{"formula": "NpOBr", "sg": "P4/nmm", "xc": "rev-vdW-DF2", "magnetization M [μB/atom]": 1.33}